With PET-OMat-S (machine-learned potential), we obtain for HfZrO4 [P-4m2] ((001)-plane biaxial strain: +2%) an energy relative to the unstrained cell of 15.13 meV/atom and a mean in-plane stress, positive in tension of 10.25 GPa.
With PBEsol, we obtain for Li5NCl2 [R-3m] (uniaxial [1-100] strain of +1.5%) an energy relative to the unstrained cell of 0.693 meV/atom and a uniaxial stress, positive in tension of 1.090 GPa.
With SevenNet-0 (machine-learned potential), we obtain for Hf3ZrO8 [P1] (+2.25% shear strain between [010] and [001]) an energy relative to the unstrained cell of 1.583 meV/atom and a shear stress of 1.909 GPa.
With SevenNet-l3i5 (machine-learned potential), we obtain for C54 TiSi2 [Fddd] ((010)-plane biaxial strain: +3%) an energy relative to the unstrained cell of 23.30 meV/atom and a mean in-plane stress, positive in tension of 8.128 GPa.
With MACE-MPA-0 (machine-learned potential), we obtain for FePtNi6 [Fm-3m] (uniaxial [111] strain of -1.5%) an energy relative to the unstrained cell of 2.784 meV/atom and a uniaxial stress, positive in tension of -5.080 GPa.
With PBE, we obtain for Cd2MgSeTe2 [P3m1] ((0001)-plane biaxial strain: -1%) an energy relative to the unstrained cell of 1.598 meV/atom and a mean in-plane stress, positive in tension of -0.689 GPa.
Calculations on InF3 [Pm-3m] ((001) in-plane biaxial strain of -3.6%, no out-of-plane cell relaxation) with LDA yield an energy relative to the unstrained cell of 44.85 meV/atom and a mean in-plane stress, positive in tension of -12.75 GPa.
Calculations on Si2GeSn [P-4m2] ((110)-plane biaxial strain: +1%) with GFN1-xTB (tight binding) yield an energy relative to the unstrained cell of 1.475 meV/atom and a mean in-plane stress, positive in tension of 0.939 GPa.
Calculations on SnSiO4 [Cmmm] (uniaxial [100] strain of +1%) with PBE yield an energy relative to the unstrained cell of 1.081 meV/atom and a uniaxial stress, positive in tension of 3.678 GPa.
Calculations on Cd3Se2Te [P3m1] ((0001)-plane biaxial strain: +3%) with PBEsol+D3(BJ) yield an energy relative to the unstrained cell of 12.73 meV/atom and a mean in-plane stress, positive in tension of 2.393 GPa.
Calculations on P2TeO8 [Pnnm] ((001) in-plane biaxial strain of +4.5%, no out-of-plane cell relaxation) with PBE yield an energy relative to the unstrained cell of 15.74 meV/atom and a mean in-plane stress, positive in tension of 4.574 GPa.
With r2SCAN, we obtain for TaNb3C2N2 [I4/mmm] ((001)-plane biaxial strain: -1.5%) (remark: doubtful) an energy relative to the unstrained cell of 12.77 meV/atom.
Calculations on AgInW2O8 [P2/c] (-1.6% biaxial strain in the (001) plane) with r2SCAN yield an energy relative to the unstrained cell of 4.012 meV/atom and a mean in-plane stress, positive in tension of -2.978 GPa.
With Tersoff (force field), we obtain for ZB GaAs ((110) in-plane biaxial strain of +2%, no out-of-plane cell relaxation) an energy relative to the unstrained cell of 9.330 meV/atom and a mean in-plane stress, positive in tension of 3.167 GPa.
With r2SCAN, we obtain for AuTe2I [Pmma] (-1.5% biaxial strain in the (010) plane) an energy relative to the unstrained cell of 2.864 meV/atom and a mean in-plane stress, positive in tension of -0.932 GPa.
With EDIP (force field), we obtain for 21R-SiC (uniaxial [1-100] strain of -2%) an energy relative to the unstrained cell of 5.093 meV/atom and a uniaxial stress, positive in tension of -7.849 GPa.
With PBE+D3(BJ), we obtain for Mo2Se3Te [P3m1] ((0001)-plane biaxial strain: -3%) an energy relative to the unstrained cell of 25.92 meV/atom and a mean in-plane stress, positive in tension of -6.890 GPa.
With Stillinger-Weber (force field), we obtain for Zn3S2Se [P3m1] (+3% biaxial strain in the (0001) plane) an energy relative to the unstrained cell of 15.22 meV/atom and a mean in-plane stress, positive in tension of 3.928 GPa.
With EAM (force field), we obtain for PdNi6Al [P4/mmm] ((001)-plane biaxial strain: +0.8%) an energy relative to the unstrained cell of 0.630 meV/atom and a mean in-plane stress, positive in tension of 1.032 GPa.
Calculations on Cu2ZnGeTe4 [I-4] (+0.8% biaxial strain in the (001) plane) with MACE-MPA-0 (machine-learned potential) yield an energy relative to the unstrained cell of 0.555 meV/atom and a mean in-plane stress, positive in tension of 0.393 GPa.
With PET-MAD-S 1.6+D3(BJ) (machine-learned potential), we obtain for In3GaSe3S [P3m1] ((0001)-plane biaxial strain: +1.5%) an energy relative to the unstrained cell of 3.553 meV/atom and a mean in-plane stress, positive in tension of 1.346 GPa.
Calculations on Pb3Sn2S2Se3 [R3m] ((001)-plane biaxial strain: -1.5%) with PBEsol yield an energy relative to the unstrained cell of 2.838 meV/atom and a mean in-plane stress, positive in tension of -1.164 GPa.
With SevenNet-0 (machine-learned potential), we obtain for In2PSb [P3m1] (-3.6% biaxial strain in the (10-10) plane, other dimensions held) an energy relative to the unstrained cell of 23.97 meV/atom and a mean in-plane stress, positive in tension of -3.755 GPa.
With PBE, we obtain for AgCuHgI4 [P222] ((100)-plane biaxial strain: +1.6%) an energy relative to the unstrained cell of 0.827 meV/atom and a mean in-plane stress, positive in tension of 0.233 GPa.
Calculations on AlBN2 [Imm2] (uniaxial [010] strain of -0.8%) with PBE+D3(BJ) yield an energy relative to the unstrained cell of 0.078 meV/atom and a uniaxial stress, positive in tension of -0.335 GPa.
With PBEsol, we obtain for Sc3In2N5 [I4/mmm] ((110)-plane biaxial strain: -0.75%) an energy relative to the unstrained cell of 1.738 meV/atom and a mean in-plane stress, positive in tension of -3.027 GPa.
Calculations on ZrTiS4 [P-3m1] ((0001)-plane biaxial strain: +2.4%) with LDA yield an energy relative to the unstrained cell of 11.78 meV/atom and a mean in-plane stress, positive in tension of 3.997 GPa.
Calculations on LaCrGe3 [P6_3/mmc] ((10-10)-plane biaxial strain: -3%) with PET-OMat-S (machine-learned potential) yield an energy relative to the unstrained cell of 21.99 meV/atom and a mean in-plane stress, positive in tension of -6.540 GPa.
With SCC-DFTB+LJ (tight binding), we obtain for an ultrathin sheet of C (uniaxial strain of +0.75% in the sheet plane, transverse to the shortest primitive vector) an energy relative to the unstrained cell of 1.802 meV/atom and a uniaxial stress, positive in tension of 2.891 N/m.
Calculations on Cd3ZnTe2Se2 [Cmm2] (+1% biaxial strain in the (010) plane) with PET-OMat-S (machine-learned potential) yield an energy relative to the unstrained cell of 1.396 meV/atom and a mean in-plane stress, positive in tension of 0.708 GPa.
Calculations on Ti2IrNiSi2 [P2_1/m] (uniaxial [001] strain of -0.75%) with PBE yield an energy relative to the unstrained cell of 0.683 meV/atom and a uniaxial stress, positive in tension of -1.798 GPa.
With rev-vdW-DF2, we obtain for GeSb2Te4 [R3m] ((0001) in-plane biaxial strain of +3%, no out-of-plane cell relaxation) an energy relative to the unstrained cell of 15.01 meV/atom and a mean in-plane stress, positive in tension of 2.486 GPa.